{"formula": "CdBe₃Te₄", "sg": "P4̄m2", "xc": "r2SCAN with spin-orbit coupling", "relative weight of the Rashba component in the r2SCAN conduction-band-edge spin texture [%]": 0.00, "uniaxial spin fraction at the CB edge (r2SCAN) [%]": 50, "overall single-axis fraction of the CBM spin texture (r2SCAN) [%]": 50, "r2SCAN VBM valley splitting [meV]": 0.000}